Calculated properties

Calculations on MgS5Zn4 in I-4m2, tetragonal with hybrid DFT (HSE06) yield a calculated band gap of 3.53 eV.
Calculations on Cu24Ge7Pb in Imm2, orthorhombic with DFT (r2SCAN) yield a calculated band gap of 0.00 eV.
Calculations on AgO2Y in R-3m, rhombohedral with DFT (r2SCAN) yield a calculated band gap of 2.87 eV.
Calculations on Cd5Hg5S8Te2 in Pmc2_1, orthorhombic with hybrid DFT (HSE06) yield a calculated band gap of 0.78 eV.